r²SCAN run on PbTe (P63/mmc) finished: minimum optical phonon frequency ω_min at the Γ point (imaginary modes negative) = -29.45 cm-1
PET-OMat-S (machine-learned potential) run on Ag2Sc3 (#164) finished: minimum optical phonon frequency ω_min at the Γ point (imaginary modes negative) = 88.66 cm-1
PBEsol+D3(BJ) run on CTe2 (Pa-3) finished: minimum optical phonon frequency ω_min at the Γ point (imaginary modes negative) = 22.77 cm-1
SevenNet-0 (machine-learned potential) run on Fe2TaZr (#123) finished: minimum optical phonon frequency ω_min at the Γ point (imaginary modes negative) = 73.56 cm-1
SOGGA run on delafossite AgInO2 (R-3m), -1% uniaxial strain along [11-20] finished: minimum optical phonon frequency ω_min at the Γ point (imaginary modes negative) = 82.65 cm-1
GFN1-xTB (tight binding) run on cooperite (PtS), -3% equibiaxial strain in (100) finished: minimum optical phonon frequency ω_min at the Γ point (imaginary modes negative) = 75.96 cm-1
PET-OMat-S (machine-learned potential) run on Au4Cr (#87) (remark: not the ground state) finished: minimum optical phonon frequency ω_min at the Γ point (imaginary modes negative) = 64.67 cm-1
GGA-PBEsol run on Mn2As (#129) finished: minimum optical phonon frequency ω_min at the Γ point (imaginary modes negative) = 68.25 cm-1